Within rev-vdW-DF2, CF$_{3}$C(O)CCO* on Cu(111) is found to have a shortest bond from adsorbate C to surface Cu of 2.16 Å, a shortest bond from adsorbate O to surface Cu of 2.04 Å, a longest O-C bond length within the adsorbate of 1.25 Å, a longest C-C bond length within the adsorbate of 1.55 Å and a longest C-F bond length within the adsorbate of 1.36 Å.